Computed values

Within DFT-PBEsol, Gd,Si-codoped polar orthorhombic (Pca2_1) HfO2 with Gd on 12.5% and Si on 6.25% of the cation sites and compensating vacancies on 3.12% of the O sites (stress-free, one quasi-random Hf26Gd4Si2O62 cell, single domain, axis 1 the long one and 3 along the polarization as counted from fluorite) (remark: not checked against measurements; the polar phase is strongly distorted) is found to have an e31 piezoelectric coefficient of -7.89 C/m², an e32 piezoelectric coefficient of -6.00 C/m², an e15 piezoelectric coefficient of 0.00 C/m² and an e24 piezoelectric coefficient of 0.47 C/m².
The reaction N-SiH2Cl* + NH2 → N-SiHCl* + NH3 (hydrogen abstraction by a radical; following N-H* + SiH2Cl2 → N-SiH2Cl* + HCl; the grafted Si is bonded to one NH of the surface) on β-Si3N4(0001) with 6.0 NH2 and 6.0 NH per nm² (1.50 nm² cell) was studied in rev-vdW-DF2//r2SCAN+rVV10 (remark: not checked against measurements; no other adsorption site was searched), where its adsorption energy E_ads of the reactant (negative = exothermic) equals -0.24 eV.